low-cristobalite SiO2(101) (single-silanol coverage: 4.9 nm⁻²), band of the skeletal bend at C bonded to Mo and O (mixed with the skeletal bend at Mo bonded to five C and O; the 3rd highest in wavenumber of 4 such; one mode per cell) at the reacting site after the step Mo(CO)6 → Mo(CO)5* + CO, computational cell 1.6 nm² in area; r2SCAN+rVV10 (remark: not checked against measurements; the product may have lower forms); integrated IR absorption intensity per cell, polarised along the surface normal 0.6 km/mol
(2×1)-reconstructed Si(100) surface with each dimer capped by one OH and one H and all OH on the same side of the row, band of the Si-H stretch of SiH bonded to three Si (2 modes per cell) at the reacting site after the step O-H* + MoO2Cl2 → O-MoO2Cl* + HCl, computational cell 1.2 nm² in area; rev-vdW-DF2 (remark: not checked against measurements; the product may have lower forms); integrated IR absorption intensity per cell, polarised along the surface normal 19 km/mol
hydroxylated (-111) surface of monoclinic HfO2 with 2.3 terminal OH/nm² and 2.3 bridging OH/nm², band of the bend of OH bonded to two Hf and Mo (the higher in wavenumber of 2 such; one mode per cell) at the reacting site after the step Mo(CO)6 → Mo(CO)5* + CO, computational cell 1.3 nm² in area; GGA-PBEsol (remark: not checked against measurements; the product may have lower forms); integrated IR absorption intensity per cell, polarised along the surface normal 9.7 km/mol
β-Si3N4(0001) with 6.0 NH2 and 6.0 NH per nm², band of the rock of CH3 bonded to Si (the highest in wavenumber of 3 such; 2 modes per cell) at the reacting site after the step N-H* + SiMe3Cl → N-SiMe2Cl* + CH4, 1.5 nm² cell; HSE06-D3(BJ) (remark: not checked against measurements; the product may have lower forms); integrated IR absorption intensity per cell, polarised along the surface normal 6.0 km/mol
OH-terminated α-Al2O3(0001) with 15.3 bridging OH nm⁻², band of the Mo-F stretch of F bonded to Mo (mixed with the bend of OH bonded to two Al; the lower in wavenumber of 2 such; one mode per cell) at the reacting site before the step O-H* + O-MoF5* → (O)2MoF4* + HF (earlier: MoF6 binds at O-H and loses F as HF), computational cell 1.4 nm² in area; GGA-PBEsol (remark: not checked against measurements; less sure, as it couples to atoms that were held; rough, from few k-points); in-plane infrared intensity Ix + Iy per cell 58 km/mol